| formula | system | method | calculated smallest direct gap [eV] | measured |
|---|---|---|---|---|
| spinel cadmium indate | -2% biaxial strain in the (110) plane | LDA (VWN) | 0.888 | - |
| diamond cubic silicon | - | GW (G₀W₀@PBE) | 3.185 | smallest direct gap 3.4 eV (298 K, at Γ) |